We ran DFT (r2SCAN) on tetragonal Pd₄MgSb₂ (P4/mmm) and found that its field gradient Vzz (Mg) is -0.11 ×10²¹ V/m², its field gradient's asymmetry (Mg) is 0.00, its quadrupole coupling size (Mg) is 0.511 MHz, its highest NQR line (Mg) is 0.153 MHz, its field gradient Vzz (Pd) is -0.42 ×10²¹ V/m² and its field gradient's asymmetry (Pd) is 0.46.